DFT results

We ran r2SCAN+rVV10 on Cd₃MgTe₄ (I4̄2m) and found that its gap slope with pressure is 86.1 meV/GPa, its computed gap slope with log volume is -3.58 eV, its computed least direct gap slope with log volume is -3.58 eV and its hydrostatic bulk modulus is 41.6 GPa.

When Rb3BiO3 (P213) is calculated with r²SCAN, the gap slope with pressure is 102 meV/GPa, the computed gap slope with log volume is -1.98 eV, the computed least direct gap slope with log volume is -2.03 eV and the hydrostatic bulk modulus is 19.5 GPa.

We ran r²SCAN on BiCu2O2(PO4) (Pnma) and found that its gap slope with pressure is 5.3 meV/GPa, its computed gap slope with log volume is -0.56 eV, its computed least direct gap slope with log volume is -0.49 eV, its log moment slope with log volume is 0.00 and its hydrostatic bulk modulus is 105 GPa.

We ran r2SCAN+rVV10 on AuCs₃Se₂ (R3̄c) and found that its gap slope with pressure is 107 meV/GPa, its computed gap slope with log volume is -1.81 eV, its computed least direct gap slope with log volume is -1.81 eV and its hydrostatic bulk modulus is 16.9 GPa.